First-principles data

Compound & Symmetry & Functional & net magnetic moment μ [μ_B/atom] & expt. \\
\hline
AgCuV2O4 & P-6m2, hexagonal & AM05+SOC & 0.08 & - \\
HfCo$_2$Ga & Fm$\bar{3}$m & r²SCAN+SOC & 0.26 & saturation moment per atom 0.135 μB (L2_1) \\